Calculated properties

1. hafnium zirconium gallium antimonide Hf₃Zr₃GaSb₂ (space group P6̄2m), (101̄0)-oriented surface, 6.5 Å thick: HSE06 near-Fermi-level density of states (DOS, window half-width ≈ 0.2 eV) 0.655 states/eV per atom